Calculated properties

1. Nd-doped rutile TiO2 with 2 Nd replacing Ti and 1 O vacancy per 16 formula units, lowest in energy of the arrangements tried, relaxed to σ_ij = 0, P1 space group, indexed on the ideal rutile cell with a ≤ b: r²SCAN+rVV10 (remark: not checked against measurements; the rutile cell is partly reconstructed; the rutile cell can't hold a distortion that may lower it) unit-cell edge length a 4.626 Å, length of lattice vector b 4.701 Å, lattice constant c 3.087 Å, volume per f.u. 33.49 Å³, largest cell-angle deviation Δθ_max from 90° 3.7 deg
2. an O vacancy near the interface of amorphous SiO2 on amorphous InGaZnO4 (model 2), 6.6 Å into the amorphous InGaZnO4 from interface 1, at a site bonded to 3 Ga + 1 In: r2SCAN (remark: one site in one model; the glass itself may hold the carrier; a nearby site is lower; a lower state of another sort isn't counted; a lower structure may be missing; the same calculation in HSE06 missed its lab check) (+2/0) charge transition level above the VBM of amorphous InGaZnO4 1.39 eV
3. metathesis reaction ScBr3 + SiH2Cl2 → ScBr2Cl + SiH2BrCl in the gas phase: transition-state theory with Eckart tunneling on r²SCAN-D4//ωB97X-D3(BJ) (remark: not checked against measurements) log10 of the bimolecular rate constant in cm³/(molecule·s) at 100 °C (high-pressure limit) -16.4, log10 of the bimolecular rate constant in cm³/(molecule·s) at 200 °C (high-pressure limit) -16.0, log10 of the bimolecular rate constant in cm³/(molecule·s) at 300 °C (high-pressure limit) -15.8, log10 of the bimolecular rate constant in cm³/(molecule·s) at 400 °C (high-pressure limit) -15.6
4. gas-phase reaction CH3NCO → CH3 + NCO: rev-vdW-DF2//PBE0-D3(BJ) (remark: not checked against measurements) reaction enthalpy Δ_rH at T = 298 K 384.3 kJ mol⁻¹
5. stack of α-In2Se3 (fourfold side down), α-In2Se3 (fourfold side down) and α-In2Se3 (fourfold side up) (bottom to top) in AbBcA BcCaB CbAaC stacking, sites labeled bottom to top, uppercase for anions and lowercase for cations: optB86b-vdW (remark: not checked against measurements; rough, as the gap is nearly or fully closed) valence-band maximum (VBM) vs. vacuum above the slab -5.161 eV, vacuum-aligned CBM (top-side vacuum reference) -5.207 eV
6. lone Ir atom on a substrate-free pristine 1H-MoSe2 single layer, saddle-point geometry for through-sheet diffusion: r²SCAN+rVV10 vertical distance from the sheet midplane 0.41 Å, Bader charge on the Ir atom -0.21 e, Ir magnetic moment (Hirshfeld) 0.21 Bohr magnetons, spin moment of the whole cell (N↑ − N↓) 1 Bohr magnetons, minimum Ir–Se separation 2.38 Å, minimum Ir–Mo separation 2.42 Å
7. loss of H⁻ from gaseous SiH2(NiPr2)⁻ to give SiH(NiPr2): ωB97M-V//ωB97X-D3(BJ) (remark: not checked against measurements) D(0 K) 2.44 eV
8. a-InZnO (In:Zn = 2:1), O atom (bonded to 3 In and 1 Zn; 3.89 Å from the defect) at interstitial H (charge -1; as a hydroxyl; nearest metals In at 2.3 Å, Zn at 2.3 Å, In at 2.4 Å, In at 2.5 Å and In at 2.9 Å): LAK on r²SCAN geometries (remark: such values missed their lab check; a learned potential made the glass; it may ionize in a larger cell; metals trap two of the electrons, and in HSE06 such forms are almost never as stable as charge +1; includes a lasting rearrangement of the glass) ¹⁷O QCC (C_Q) 2.33 MHz
9. monoclinic HfO2, La substitutional on Hf, charge 0, spin 1/2, about C1 symmetry, nucleus: Hf with 7 O at 2.02 to 2.46 Å, 2.04 Å from the atom with the most spin: PBEsol on HSE06 geometries spin-up minus spin-down electron count in the atom's Voronoi cell -0.009 electrons
10. Si0.5Ge0.5(100)-2×1 capped with one F per dimer atom, etch step (*Ge)2GeF2 + H(g) → (*Ge)GeHF2 + *Ge• (H• breaking the Ge-Ge back bond; once the site has reacted with 1 F2), 1.22 nm² surface cell: HSE06-D3(BJ)//r²SCAN+rVV10 (remark: not checked against measurements; its electronic state is in doubt; one random arrangement of the alloy) reaction energy relative to the separated reactants -1.27 eV
11. interstitial O2 in amorphous Ga-Zn-O (Ga:Zn = 1:5), relative to gas-phase O2 with the Fermi level at the bottom of the conduction band, in the configuration beside a void that for defect charge 0 is triplet O2, one oxygen atom bonded to zinc at 2.40 Å and the other to no metal: DD-PBE0 (remark: a learned potential made the glass; not checked against measurements, and a related check on crystals missed; without dispersion; one site in one model) formation energy in charge state 0 0.90 eV, formation energy in charge state -1 -0.71 eV, formation energy in charge state -2 -1.91 eV
12. single gas-phase pair of neutral Se and Nb atoms, in the lowest electronic state located: scalar-relativistic r²SCAN HOMO energy at 0.7 Å -3.31 eV, HOMO energy at 0.8 Å -3.30 eV, HOMO energy at 0.9 Å -3.33 eV, HOMO energy at 1 Å -3.45 eV, HOMO energy at 1.1 Å -3.44 eV, HOMO energy at 1.2 Å -3.36 eV
13. aqueous half-reaction [Co(NH3)2(H2O)4]³⁺ + e⁻ ⇌ [Co(NH3)2(H2O)4]²⁺: LC-ωPBE-D3(BJ)/SMD//B3LYP-D4 with no outer waters and a literature proton hydration energy (remark: the same calculation in ωB97M-V/SMD missed its lab check; the method's mean absolute error on like measurements is 0.44 V) E°_red (vs. SHE) 1.83 V
14. In-doped zinc-blende AlN (16.7% of cations replaced), zero stress, one Al40In8N48 special quasirandom structure (SQS): PBEsol (remark: not checked against measurements) energy difference from the wurtzite phase, E − E_wurtzite 13.3 meV per formula unit
15. O vacancy that has trapped two H in amorphous In–Zn oxide of composition In:Zn = 1:3, mean across sites, E_F at CBM, reservoirs ½O2 and ½H2: HSE06 (remark: a learned potential made the glass; not checked against measurements) formation energy in charge state +2 2.12 eV, formation energy in charge state 0 3.73 eV
16. single gas-phase pair of neutral Sc and Ti atoms, b = 0 trajectory on the lowest electronic state found, as a function of relative translational energy: scalar-relativistic LDA (remark: not checked against measurements) distance of closest approach at 1 eV 1.546 Å, distance of closest approach at 3 eV 1.483 Å, distance of closest approach at 10 eV 1.350 Å, distance of closest approach at 30 eV 1.165 Å, distance of closest approach at 100 eV 0.915 Å, distance of closest approach at 300 eV 0.700 Å
17. amorphous InGaZnO4, In atom (bonded to 6 O; 3.90 Å from the defect) at interstitial H (charge +1; as a hydroxyl; nearest metals Ga at 2.3 Å, Zn at 2.5 Å, Zn at 2.5 Å, In at 2.6 Å and Zn at 2.7 Å): LAK on r²SCAN geometries (remark: such values missed their lab check, which had only other elements; a learned potential made the glass) C_Q (e²qQ/h) of ¹¹⁵In 213 MHz
18. [Bi(NH3)5(H2O)2]^3+ + NH3 <=> [Bi(NH3)6(H2O)]^3+ + H2O (aqueous): DLPNO-CCSD(T)/CBS//B3LYP-D4 plus ωB97M-V/SMD solvation with no outer waters (remark: the same calculation in ωB97M-V/SMD missed its lab check; the method's mean absolute error on like measurements is 9.5 log units) binding constant expressed as log10 K at 25 °C 1.2
19. Ga and Lu co-doped wurtzite AlN (4.17% and 4.17% of cation sites, respectively), zero stress, one Al44Ga2Lu2N48 special quasirandom structure (SQS): r2SCAN (remark: not checked against measurements) unit-cell edge length a 3.136 Å, c 5.012 Å
20. Si(001)/SiO2/HfO2 structure with lanthanum incorporated in the gate dielectric, O atom (bonded to 3 Hf at 2.06 to 2.25 Å and 1 La at 2.49 Å; 2.5 Å into the amorphous HfO2 from the SiO2/HfO2 interface nearest the channel's lower face) in a stack: HSE06 (remark: one small model of the interface) IAO-derived net atomic charge q(O) in the ground state -0.75 e
21. ZnO (P63mc) with Sb on 1.39% of the Zn sites (5.9×10²⁰ cm⁻³), periodic array of neutral dopants, at the undoped r2SCAN lattice, site symmetry 3m: r2SCAN (remark: not checked against measurements; another form is close in energy, and other methods may prefer it) c-axis strain ε_c for an unconstrained cell 0.519 %, strain ⊥ c expected on cell optimisation 0.139 %, doping-induced linear strain coefficient β (ε = βN) 4.52 Å³, theoretical lattice-strain contribution to the doping-induced band gap change -0.017 eV
22. formation of cyclo[C(CH3)CH2CH2CH2CH2]* and H* from cyclo[CH(CH3)CH2CH2CH2CH2]* on the Rh(211) facet: harmonic transition-state theory on RPBE//rev-vdW-DF2 log10 of the reverse rate constant in s⁻¹ at 300 °C, per site at unit coverages 6.5, log₁₀ of the surface reaction probability per collision from the gas phase at 300 °C -12.2
23. H-transfer step from adsorbed CH2OH to the Pt(111) surface, CH2OH* → CHOH* + H*: harmonic transition-state theory on rev-vdW-DF2 (remark: this method missed its lab check on barriers) 200 °C forward rate constant, log10(k/s⁻¹) 8.2, 300 °C forward rate constant, log10(k/s⁻¹) 9.0, 400 °C forward rate constant, log10(k/s⁻¹) 9.5, log10 of the reverse rate constant in s⁻¹ at 300 °C, per site at unit coverages 6.1
24. SrHfO3 with the perovskite structure, film orientation: (110), biaxial strain: 0%, SG: P-1, axes: pseudocubic, a ≤ b: PBEsol (remark: the same calculation in r2SCAN+rVV10 missed its lab check; r2SCAN+rVV10 missed a lab check of how strain shifts anatase's soft mode) frequency of the a-polarised soft phonon 123 cm^-1, soft-mode frequency (E ∥ b) 132 cm^-1, polar soft-mode frequency ω_SM along c 132 cm^-1, ratio of the soft-mode dielectric strength to the ionic permittivity along a 0.25, soft-mode share of the b-axis lattice permittivity 0.11, relative contribution of the soft mode to the lattice dielectric constant along c 0.12